NbVCP (P-6m2, No. 187), (10-10) in-plane biaxial strain of -2.4%, no out-of-plane cell relaxation by GGA-PBE → electronic density of states near the Fermi level (within about 0.2 eV) 0.362 states/eV per atom, strain energy Es 25.63 meV per atom, average of the two in-plane principal stresses (tension taken as positive) -14.69 GPa
TiFeMnO5 (Cm, No. 8) by PET-OMat-S (machine-learned potential) → incompressibility 149 GPa
Ga4TeSe2S (R3m), -2.25% uniaxial strain along [11-20] by PET-MAD-S 1.6+D3(BJ) (machine-learned potential) → volume 24.6 Å3/atom
ZrTi3MoN5 (R3m), -2.4% biaxial strain in the (0001) plane by GGA-PBEsol → εzz (z normal to the (0001) plane) 2.144 %
Fe2CuCa2P4 (Ibam, No. 72) by GGA-PBE → unit-cell edge length a 9.495 Å, unit-cell parameter b 11.30 Å, c-axis lattice parameter 5.425 Å
Ru2GeSi (P21), +1.6% uniaxial strain along [010] by GGA-PBE → longest Ru bond length in the first coordination shell 2.989 Å, average lateral strain -0.563 %
ordered ZnS0.5Se0.5 (P4/mmm, No. 123) by PW91 → calculated E_gap 0.00 eV
Cu2Al3 (Immm), +1.6% uniaxial strain along [100], other dimensions held by PW91 → electronic density of states near the Fermi level (within about 0.2 eV) 0.349 states/eV per atom
ordered W0.5Mo0.5 (Cmmm, No. 65), under biaxial strain of +0.8% in the (100) plane by DFT-LDA (remark: without LO-TO splitting) → top zone-centre optical mode 247 cm⁻¹
SiO2 (silica) (Ima2, No. 46), under biaxial strain of -1% in the (001) plane by WC (remark: doubtful) → reciprocal of the direction-averaged inverse hole effective mass 3.617 mₑ
SnSi2Ge3 (I-4m2, No. 119), under biaxial strain of +1.5% in the (001) plane by GGA-PBE → volume 25.0 Å3/atom
LaYAl2O6 (I-42m), -0.8% biaxial strain in the (001) plane by GGA-PBEsol → CBM effective mass 0.62 mₑ
Zr2BaPbO6 (P4/mmm, No. 123), uniaxial strain ε = -1% along [100] by r2SCAN meta-GGA → volume 14.6 Å3/atom
ordered Mg0.5Hg0.5S (R3m, No. 160), uniaxial strain ε = -1.6% along [11-20] by PET-MAD-S 1.6 (machine-learned potential) → strain energy Es 0.909 meV per atom, applied uniaxial stress (σ > 0 for tension) -0.726 GPa
In2Ba (P4/nmm, No. 129), uniaxial strain ε = -1.5% along [110] by GGA-PBEsol → strain energy Es 1.014 meV per atom
BaSrTi2O6 (P4/mmm) by r2SCAN meta-GGA → volume 12.4 Å3/atom
Pt3Fe3ScP4 (Amm2, No. 38), ferromagnetically ordered by GGA-PBE → unit-cell edge length a 3.609 Å, unit-cell parameter b 7.054 Å, c-axis lattice parameter 11.66 Å, density ρ 10.31 g/cc, average nearest-neighbour interatomic distance 2.306 Å
Bi2Sb4Se6Te3, two-dimensional crystal, +2.4% in-plane biaxial strain by PBE+D3(BJ) → CBM effective mass 0.10 mₑ
ordered Hf0.5Ti0.5GeSi (F222, No. 22), under biaxial strain of -0.8% in the (010) plane by CHGNet 0.3.0 (machine-learned potential) → volume 16.4 Å3/atom
AlPO4 (aluminum phosphate) (I-4, No. 82) by DFT-LDA → c33 61.45 GPa, c44 16.20 GPa, polycrystalline Poisson's ratio ν (Hill average) 0.118, vL (polycrystal) 4.484 km/s, transverse acoustic velocity vT in polycrystalline form 2.950 km/s, elastic Debye temperature θD 395.2 K [lab value: AlPO4 (α-quartz type, P3121): Poisson's ratio 0.09 (298 K, Hill average from single-crystal constants, ultrasonic pulse), longitudinal speed of sound 5.29 km/s (298 K, Hill average from single-crystal constants, ultrasonic pulse), transverse speed of sound 3.55 km/s (298 K, Hill average from single-crystal constants, ultrasonic pulse), Debye temperature 492.5 K (298 K, from elastic constants, ultrasonic pulse)]
LaLuO3 (lanthanum lutetium oxide) (P3m1, No. 156), (0001) in-plane biaxial strain of +1.5%, no out-of-plane cell relaxation by HSE06@PBE → calculated E_gap 5.73 eV [lab value: unstrained LaLuO3 (perovskite, Pnma): optical gap 5.6 eV]
Mn2OS (P-6m2, No. 187), at 10 GPa by GGA-PBEsol (remark: doubtful) → ⟨vF⟩ 2.835 10⁵ m/s
V2Zr4HfN7 (Cm, No. 8) by GGA-PBEsol → E_f -1.69 eV atom⁻¹
Ni8PtMn3 (P4/mmm, No. 123), under biaxial strain of +1.2% in the (001) plane by GGA-PBE → electronic density of states near the Fermi level (within about 0.4 eV) 1.013 states/eV per atom, electron spin polarization in an energy window around EF -1.78 %, largest single-site spin moment (m_max) 3.404 Bohr magnetons, strain energy Es 2.285 meV per atom, average of the two in-plane principal stresses (tension taken as positive) 2.656 GPa
WHfC2 (R-3m, No. 166) by GGA-PBE → E_f -0.50 eV atom⁻¹
Mo4SSe7 (Pm), +2% uniaxial strain along [100] by rVV10 → volume 21.2 Å3/atom
Nb4Ta2CN2 (C2, No. 5), uniaxial strain ε = -1% along [001] by GGA-PBE → electronic density of states near the Fermi level (within about 0.2 eV) 0.333 states/eV per atom, strain energy Es 1.618 meV per atom, applied uniaxial stress (σ > 0 for tension) -3.605 GPa
ordered GaSe0.5S0.5, two-dimensional crystal by GGA-PBE (remark: doubtful) → ionization potential 5.89 eV
NbY (Pm-3m, No. 221) by GGA-PBE → volume 23.5 Å3/atom
AlScLu2O6 (I4/m, No. 87), at 3 GPa by r2SCAN meta-GGA → volume strain εV -1.476 %
Mo2WZrN4 (P2/m, No. 10), under biaxial strain of +1% in the (010) plane by GGA-PBEsol → unit-cell edge length a 5.025 Å, unit-cell parameter b 2.874 Å, c-axis lattice parameter 5.800 Å, density ρ 10.37 g/cc, average nearest-neighbour interatomic distance 2.179 Å, shortest bond length from N to its first coordination sphere 2.145 Å
L12 Au3Pt (Pm-3m, No. 221), uniaxial strain ε = -1% along [111] by revPBE (remark: doubtful: the k-mesh, or the interpolation on it, may be too coarse) → electronic density of states near the Fermi level (within about 0.2 eV) 0.456 states/eV per atom, ⟨vF⟩ 6.694 10⁵ m/s